DFT results

## LiAuS (space group Cmcm)
rSCAN results
mean electron mass: 0.50 m_e

## Y2CrFeIn (space group Pmmm), 1 + 1 superlattice
r2SCAN meta-GGA results
volume: 21.2 Å³/atom

## TiAlRu (space group Pmma), 2 + 2 superlattice
r2SCAN meta-GGA results
density of states within about 0.4 eV of the Fermi level: 0.607 states/eV per atom

## Ta2Co (space group I4/mcm)
r2SCAN+rVV10 results
remark: doubtful: it includes the strain energy of another functional's geometry
energy of formation: -0.19 eV/atom

## Cs2MnCdBr6 (space group P-3m1), 1 + 1 superlattice
r2SCAN+rVV10 results
remark: doubtful
hole mass (harmonic mean over directions): 1.483 m_e

## Zr2CoNiGe2 (space group Pmc2_1), 1 + 1 superlattice
SevenNet-0 (machine-learned potential) results
energy of formation: -0.77 eV/atom

## HfMn2Co2Zn (space group Imm2), 1 + 1 superlattice
SevenNet-l3i5 (machine-learned potential) results
remark: not the ground state
shear modulus (Hill average): 40.61 GPa
Young's modulus (Hill average): 110.4 GPa
highest zone-centre vibration of the computed cell: 331.1 cm⁻¹
Poisson's ratio (Hill average): 0.360
longitudinal speed of sound in a polycrystal: 4.298 km/s
transverse speed of sound in a polycrystal: 2.013 km/s

## Ta2AsP (space group Pmm2), 4 + 4 superlattice
r2SCAN meta-GGA results
energy of formation: -0.81 eV/atom